First-principles data

DFT-PBEsol gives an Au substitutional on Pd (site 5 of 7) in Pd13Ag3 in Amm2, No. 38 (1 out of 26) an electronic density of states near the Fermi level (within about 0.4 eV) of 1.372 states/eV per atom.
r2SCAN+rVV10 predicts that titanium monotelluride in Pnma, No. 62 has an electronic density of states near the Fermi level (within about 0.2 eV) of 0.654 states/eV per atom.
DFT (LDA) predicts that the MoCr (110) surface in Pm-3m, No. 221 (10.5 Å thick layer) has an electronic density of states near the Fermi level (within about 0.2 eV) of 0.983 states/eV per atom.
When CdSe (F-43m) is measured, the band gap is 1.7 eV (sphalerite, 300 K, direct). ωB97X gives zinc-blende CdSe in F-43m a calculated largest eigenvalue gap in the neighborhood of the Fermi level of 5.432 eV and a calculated energy of the lowest unoccupied state relative to the highest occupied state of 5.432 eV.
mBEEF gives a freestanding sheet of PbAt2 in P63mc, No. 186 (4L) a m_h* (harmonic average over directions) of 3.695 m0.
PET-OMat-S (machine-learned potential) gives CaLa2Ag3Au3 in P-62m, No. 189 an average volume per atom of 24.5 Å³/atom.
DFT-r2SCAN gives Sn2Ge2BSi7 in Cm, No. 8 (two solute atoms far from each other) (remark: doubtful: the reference from which the result counts may be unsound) an energy change ΔE on forming the pair from isolated defects of -0.180 eV.
DD-RSH-CAM predicts that a neutral vacant Cd site (site 2 of 3) in Pb3Cd3S5Se in P1, No. 1 (calculated in a cell of 24 atoms) has a calculated largest eigenvalue gap in the neighborhood of the Fermi level of 1.116 eV.
optPBE-vdW predicts that a Bi substitutional on P (site 3 of 5) in Nb8AsP7 in Amm2, No. 38 (1 out of 14) has an electronic density of states near the Fermi level (within about 0.4 eV) of 0.329 states/eV per atom.
DFT-r2SCAN predicts that a Hf substitutional on vanadium in scandium vanadate in Cmcm, No. 63 (1 out of 6) has an a-axis lattice constant of 5.725 Å, a unit-cell parameter b of 8.513 Å, a unit-cell parameter c of 6.513 Å, a mean distance between the dopant and its 4 nearest neighbours of 1.938 Å and a ΔV_atom/V_atom of 1.659 %.
SCAN+rVV10 predicts that V2W6CN7 in P3m1 has an electronic density of states near the Fermi level (within about 0.4 eV) of 0.428 states/eV per atom.
DFT-PBEsol gives a P substitutional on Si (site 2 of 4) in Sn2Si2Ge3 in Cm, No. 8 (1 out of 12) an a-axis lattice constant of 7.196 Å, a unit-cell parameter b of 4.145 Å, a unit-cell parameter c of 23.76 Å, a mean distance between the dopant and its 4 nearest neighbours of 2.534 Å and a ΔV_atom/V_atom of 0.078 %.